Calculated properties

[r²SCAN with spin–orbit coupling] SrHg₂Sn₂ in C2/m (remark: The undoped crystal's own electrons and holes change the coefficient by 10 μV/K or more up to 10²¹ per cm³ at 300 K, up to 10²¹ at 600 K and up to 10²¹ at 900 K, and the second set's often at heavier doping and lower temperature too. Those values, of which some even have their sign reversed, hang on the overlap, and on giving electrons and holes the same relaxation time. r2SCAN can close a real gap): S (undoped, τ ∝ 1/DOS, 300 K) = -4 uV/K, S (undoped, τ ∝ 1/DOS, 600 K) = -2 uV/K, S (undoped, τ ∝ 1/DOS, 900 K) = -1 uV/K
[r²SCAN with spin–orbit coupling] AsTeSe₃ in P2₁/m (remark: The undoped crystal's own electrons and holes change the coefficient by 10 μV/K or more up to 10²¹ per cm³ at 300 K, up to 10²¹ at 600 K and up to 10²¹ at 900 K, and the second set's often at heavier doping and lower temperature too. Those values hang on the overlap, and on giving electrons and holes the same relaxation time. r2SCAN can close a real gap. HSE06 gives these bands no gap): S (undoped, τ ∝ 1/DOS, 300 K) = 3 uV/K
[r²SCAN with spin–orbit coupling] AgCu(BF4)2 in P-3m1 (remark: The undoped crystal's own electrons and holes change the coefficient by 10 μV/K or more up to 10¹⁹ per cm³ at 600 K and up to 10²⁰ at 900 K, and the second set's often at heavier doping and lower temperature too. Those values, of which some even have their sign reversed, hang on the gap, and on giving electrons and holes the same relaxation time. r2SCAN usually makes a gap too narrow. HSE06 gives these bands a gap of 3.28 eV; The holes are so heavy that they may hop rather than move in bands, which the calculation assumes): S (undoped, τ ∝ 1/DOS, 600 K) = -844 uV/K
[HSE06 with spin–orbit coupling] SrLa₄ON₄ in I4/m: S (undoped, τ ∝ 1/DOS, 600 K) = -966 uV/K, S (undoped, τ ∝ 1/DOS, 900 K) = -685 uV/K
[r²SCAN with spin–orbit coupling] 6-manganese tetraphosphide (remark: The undoped crystal's own electrons and holes change the coefficient by 10 μV/K or more up to 10¹⁸ per cm³ at 600 K and up to 10¹⁹ at 900 K, and the second set's often at heavier doping and lower temperature too. Those values hang on the gap, and on giving electrons and holes the same relaxation time. r2SCAN usually makes a gap too narrow): S (undoped, τ ∝ 1/DOS, 300 K) = 868 uV/K
[r²SCAN with spin–orbit coupling] SrYCuSe₂S in Cmcm: S (undoped, τ ∝ 1/DOS, 600 K) = -862 uV/K
[r²SCAN with spin–orbit coupling] SrSn₃Se₄ in Pm (remark: The undoped crystal's own electrons and holes change the coefficient by 10 μV/K or more up to 10¹⁸ per cm³ at 900 K, and the second set's often at heavier doping and lower temperature too. Those values hang on the gap, and on giving electrons and holes the same relaxation time. r2SCAN usually makes a gap too narrow. HSE06 gives these bands a gap of 0.83 eV): S (undoped, τ ∝ 1/DOS, 300 K) = -160 uV/K
[r²SCAN with spin–orbit coupling] Cu₃Ta₇O₁₉ in P6₃/m (remark: The undoped crystal's own electrons and holes change the coefficient by 10 μV/K or more up to 10¹⁸ per cm³ at 900 K, and the second set's often at heavier doping and lower temperature too. Those values hang on the gap, and on giving electrons and holes the same relaxation time. r2SCAN usually makes a gap too narrow. In the DFT code and without spin-orbit coupling, HSE06 gives these bands a gap of 2.45 eV): S (undoped, τ ∝ 1/DOS, 600 K) = -1127 uV/K
[r²SCAN with spin–orbit coupling] tungsten(IV) selenide (WSe₂) in P6̄m2 (remark: The undoped crystal's own electrons and holes change the coefficient by 10 μV/K or more up to 10¹⁸ per cm³ at 900 K, and the second set's often at heavier doping and lower temperature too. Those values hang on the gap, and on giving electrons and holes the same relaxation time. r2SCAN usually makes a gap too narrow. HSE06 gives these bands a gap of 1.42 eV): S (undoped, τ ∝ 1/DOS, 600 K) = 144 uV/K, S (undoped, τ ∝ 1/DOS, 900 K) = 180 uV/K
[r²SCAN with spin–orbit coupling] Ba₂Ca₂As₂O in I4/mmm (remark: The undoped crystal's own electrons and holes change the coefficient by 10 μV/K or more up to 10¹⁸ per cm³ at 900 K, and the second set's often at heavier doping and lower temperature too. Those values hang on the gap, and on giving electrons and holes the same relaxation time. r2SCAN usually makes a gap too narrow. HSE06 gives these bands a gap of 0.97 eV): S (undoped, τ ∝ 1/DOS, 300 K) = -345 uV/K
[HSE06 with spin–orbit coupling] AgPdRhO4 in Imma: S (undoped, τ ∝ 1/DOS, 600 K) = -976 uV/K, S (undoped, τ ∝ 1/DOS, 900 K) = -639 uV/K
[HSE06 with spin–orbit coupling] Bi2Te3-type indium sesquitelluride in R3̄m: S (undoped, τ ∝ 1/DOS, 300 K) = 10 uV/K, S (undoped, τ ∝ 1/DOS, 600 K) = 4 uV/K, S (undoped, τ ∝ 1/DOS, 900 K) = -9 uV/K
[r²SCAN with spin–orbit coupling] KYTe₂ in R3̄m: S (undoped, τ ∝ 1/DOS, 600 K) = 771 uV/K